Calculated properties

aluminum nitride (space group P6_3mc), Zr_Al at the inversion domain boundary with the IDB* structure on the (10-10) plane, net charge +1 e; HSE06 on r2SCAN geometries (remark: not checked against measurements); segregation energy (on the site nearest the fault plane, negative if bound): -0.022 eV; segregation energy (on the lowest site near the fault, negative if bound): -0.029 eV
Rh3LaSi2 (space group P6/mmm), r2SCAN lattice parameters and atomic positions; r2SCAN+SOC + Boltzmann transport with a constant mean free path (remark: the same calculation in r2SCAN missed its lab check; so anisotropic that a polycrystal's value can lie far from the mean); apparent carrier density from the size of the mean Hall coefficient at 295 K: 4.01 ×10²² cm⁻³; Hall mobility at 295 K per nm of mean free path: 0.874 cm²/(V s)